1. NbSiC2 in R3m: PET-OMAD-S (machine-learned potential) K_0 196 GPa
2. AcN in P63mc: MACE-MPA-0 (machine-learned potential) minimum optical phonon frequency ω_min at the Γ point (imaginary modes negative) 61.04 cm^-1
3. MoSi2C3 in Imm2: LDA electronic density of states near the Fermi level (within about 0.2 eV) 0.474 states/eV per atom
4. CuCoAl2 in Fm-3m: PBE V/N 12.4 A^3/atom
5. Hg3Cd2Se3Te2 in R3m: PBE+D3 (remark: doubtful: it includes the strain energy of another functional's geometry) ΔH_f -0.27 eV per atom
6. HfNbSiGe in Pmmm: PBE ΔH_f -0.35 eV per atom
7. NbTiN2 in I41/amd: PET-OMat-S (machine-learned potential) E − E(P2/m) 8.93 meV atom⁻¹
8. rock-salt HfC in Fm-3m: PBE (remark: without LO-TO splitting) highest optical phonon frequency at Γ 434 cm^-1